First-principles data

When a Pt<sub>i</sub> center in alpha-Al<sub>2</sub>O<sub>3</sub> (total spin moment of 1 μB in the +3 charge state and 0 μB in the +2 charge state) is calculated with r2SCAN (remark: the same atoms are lower as another defect; a lower electronic state was found; such values missed their lab check), the full width at half maximum of the emission band at 0 K for electron capture at charge +3 is 0.74 eV.